We ran r²SCAN on HSE06 geometries on the vacancy–P complex (V(Si)–P(Si)) in 4H-silicon carbide [P6_3mc, hexagonal] (4H polytype, charge -2, spin 1/2, on the hexagonal site of Si and the quasi-cubic site of Si, about C1 symmetry, nucleus: C with 3 Si at 1.83 Å, with the most spin) (remark: in a test radical the isotropic part was over 25% off the all-electron value) and found that its isotropic ¹³C hyperfine coupling a is 152 MHz and its axial ¹³C hyperfine coupling b (A∥ = a + 2b) is 56.6 MHz.